Calculated properties

crystal	symmetry	functional	strongest infrared line [cm-1]	strongest infrared line's intensity [km/mol]	total infrared intensity [km/mol]	highest polar longitudinal frequency [cm-1]
Ag3 Bi3 S8 Sn1	R-3m, #166	r2SCAN	106	5181	10090	268
Ca1 La2 S4	I-42d, #122	r2SCAN	196	762	3938	314
Ag2 S5 Sr2 Zr1	C2/m, #12	r2SCAN	141	1216	5434	346
Cs2KRhF6	Fm-3m	r2SCAN	502	1237	1685	549